Computed values

Task: estimate the LAK on r²SCAN geometries result for an O atom (bonded to 3 In; 2.92 Å from the defect) at interstitial H (charge -1; as H on metal; nearest metals Ga at 1.6 Å, In at 2.5 Å, In at 2.7 Å, Ga at 3.2 Å and Ga at 3.3 Å) in amorphous oxide with a metal composition of In:Ga:Zn = 3:2:1 (remark: such values missed their lab check; a learned potential made the glass; usually not the lowest form at this charge; includes a lasting rearrangement of the glass).
Answer: quadrupole coupling C_Q of ¹⁷O 5.80 MHz

Q: What does HSE06 hybrid DFT give for F on O's site in amorphous In-Ga-Zn oxide (In:Ga:Zn = 4:2:3) (at an O site originally bonded to Zn at 2.08 Å, In at 2.11 Å, In at 2.18 Å, In at 2.21 Å) (remark: a learned potential made the glass; not checked against measurements; one site in one model)?
A: The reaction energy of filling the O vacancy (negative if favourable) (from ½F2, charge 0 when empty and +1 when filled, Fermi level at the conduction band minimum) is -4.72 eV and the reaction energy of filling the O vacancy (negative if favourable) (from ½F2, charge +2 when empty and +1 when filled, Fermi level at the conduction band minimum) is -4.57 eV.

Q: What does r²SCAN+rVV10 give for β-Si3N4(0001) (F: 6.0 nm⁻², NH: 6.0 nm⁻²) plus 5.3 adsorbed HF per nm² (periodic surface cell, 1.50 nm² in area) (remark: a rebuilt layer, which a real surface needn't reach; from a provisional projection)?
A: The mean ICOHP of the intact back bonds to N before the modification (lifted surface Si bonded to 1 F of the added atoms) is -8.49 eV and the mean ICOHP of the intact back bonds to N after the modification (lifted surface Si bonded to 1 F of the added atoms) is -8.57 eV.

Task: estimate the PBEsol (partly with r²SCAN force constants) + T-matrix and Boltzmann transport result for lanthanum on the germanium site (La(Ge)) in zinc-blende Ge0.5Si0.5 (No. 216) (ordered approximant, charge state q = -1, La off-centering with interstitial–vacancy pair character, 1 x 10^20 defects per cm³, electron–phonon scattering not included) (remark: the same calculation in r2SCAN missed its lab check on dopants that give free carriers; from a small supercell, whose images affect the defect strongly; the real, disordered material conducts heat much less well; rough, as an atom is too loosely held to be harmonic).
Answer: reduction of the lattice thermal conductivity at 300 K 82 % and added thermal resistivity at 300 K 43 m K/kW

Task: estimate the r²SCAN on HSE06 geometries result for a copper interstitial defect (Cu(i)) in quartz (SiO2) (No. 154) (charge +2, spin 1/2, about C1 symmetry, nucleus: O with 2 Si at 1.68 to 1.69 Å and 1 Cu at 1.89 Å, 1.89 Å from the atom with the most spin, mean of 2 alike).
Answer: quadrupole coupling eQVzz/h of ¹⁷O 5.39 MHz and net spin on the atom (in its Voronoi cell) 0.069 electrons

Task: estimate the r²SCAN ΔSCF result for an In atom (neighbours O at 2.05, 2.13, 2.14, 2.25, 2.31 and 2.31 Å; nearest metal Ga at 3.14 Å) in amorphous In-Ga oxide (In:Ga = 3:1) (defect-free, quenched sample 1) (remark: not checked against measurements; a learned potential made the glass).
Answer: core-level In 3d binding-energy shift (relative to its element's mean in the defect-free film) 0.22 eV

Task: estimate the harmonic transition-state theory on r²SCAN+rVV10//rev-vdW-DF2 result for the reaction MoOI* → MoI* + O* on Mo(111) (remark: the same calculation in rev-vdW-DF2 missed its lab check on barriers).
Answer: log10 of the forward rate constant in s⁻¹ (200 °C) 2.4, log10 of the forward rate constant in s⁻¹ (300 °C) 4.3, log10 of the forward rate constant in s⁻¹ (400 °C) 5.6 and log10 of the backward rate constant in s⁻¹ (300 °C, per site at unit coverages) 6.5

Task: estimate the HSE06 on r²SCAN geometries result for an In atom (bonded to 5 O; 2.96 Å from the defect) at interstitial H (charge -1; as a hydroxyl; nearest metals Ga at 2.4 Å, In at 2.7 Å, In at 2.8 Å, Zn at 3.0 Å and In at 3.0 Å) in amorphous oxide with a metal composition of In:Ga:Zn = 1:1:2 (remark: such values missed their lab check, which had only other elements; a learned potential made the glass; it may ionize in a larger cell; metals trap two of the electrons, and in HSE06 such forms are almost never as stable as charge +1; includes a lasting rearrangement of the glass).
Answer: quadrupole coupling C_Q of ¹¹⁵In -234 MHz

Q: What does r2SCAN meta-GGA give for tantalum on the zirconium site (Ta(Zr)) in ordered Hf0.5Zr0.5O2 (No. 2) (ordered phase of the alloy) (remark: the spin is unsure)?
A: The unpaired electrons (charge +1) is 0.0, the unpaired electrons (charge 0) is 1, the unpaired electrons (charge -1) is 2, the local moment on the Ta atom (charge 0, in its PAW sphere) is 0.63 μB and the local moment on the Ta atom (charge -1, in its PAW sphere) is 1.11 μB.

Q: What does r²SCAN+rVV10 give for ferroelectric orthorhombic (Pca2_1) Hf0.5Zr0.5O2(001) sandwiched between short-circuited Si-terminated CoSi2(001) electrodes (cation-ordered alloy, 12 cation planes thick, fluorite-structured CoSi2 coherently strained to the film, sharp interfaces, no domain walls, polarization with respect to cubic fluorite) (remark: not checked against measurements; the electrode is strained by up to 5.1%)?
A: The out-of-plane zero-field polarization of the structure in the film's middle (counted from cubic fluorite) is 55.0 μC/cm², the electric displacement field in the film's middle is 54.9 μC/cm² and the out-of-plane strain in the film's middle (relative to the bulk at the same in-plane lattice) is 0.0 %.

Q: What does r²SCAN+rVV10 give for wurtzite BaO (space group P63/mmc, zero stress) (remark: not checked against measurements; the wurtzite cell's phonons weren't tested)?
A: The shortest lattice constant is 4.521 Å, the middle lattice constant is 4.522 Å, the longest lattice constant is 5.555 Å, the volume per formula unit is 49.18 Å³ and the largest displacement from an ideal site is 0.64 Å.

Task: estimate the rev-vdW-DF2//r²SCAN+rVV10 result for the removal of one surface atom as Al(g) on S adsorbed on clean Al(110), coverage 6.7 nm⁻² (periodic surface cell, 0.90 nm² in area) (remark: not checked against measurements; a rebuilt layer, which a real surface needn't reach; an upper bound).
Answer: removal energy (at the easiest site found, with any ligands taken from the surface) 3.79 eV

Q: What does dielectric-dependent range-separated hybrid r²SCAN give for Cl adatom on free-standing monolayer 2H-WS2?
A: The most stable charge with Fermi level in mid gap is 0.00 e, the highest stable charge is 1 e and the lowest stable charge is -1 e.

Task: estimate the r²SCAN on PBEsol geometries result for Rh randomly substituted for Si in RhSi (No. 62) (concentration 6% on the silicon sublattice, 3.0 per 100 sites overall) (remark: a cell changed shape, which a film might not allow).
Answer: density of states at the Fermi level 0.37 states/(eV atom)

Q: What does LDA on r²SCAN+rVV10 geometries give for a short-circuited capacitor of tetragonal P4mm BaTiO3(001) with TiN(001) electrodes (16 cation planes thick, ending in TiO2 below and BaO above, rock-salt TiN strained to fit the film, abrupt single-domain model, polarized toward the top interface) (remark: not checked against measurements; the electrode is strained by up to 6.1%; carriers spilled into the film in r2SCAN+rVV10, so barriers and fields reflect a pinned band edge, not the interface)?
A: The out-of-plane electric field in the film (negative if it opposes the polarization) is -0.6 MV/cm.

Task: estimate the HSE06 on r²SCAN geometries result for an O atom (bonded to 1 In, 2 Ga and 1 Zn; to 1 In, 1 Ga and 1 Zn without the defect; 3.43 Å from the defect) at an O vacancy (charge +2; the missing O was bonded to 3 In; nearest metals In at 2.2 Å, In at 2.3 Å, In at 2.4 Å, Zn at 2.8 Å and Ga at 3.4 Å) in amorphous InGaZnO4 (cooled at 3 K/ps) (remark: such values missed their lab check; a learned potential made the glass; includes a lasting rearrangement of the glass).
Answer: quadrupole coupling C_Q of ¹⁷O 3.14 MHz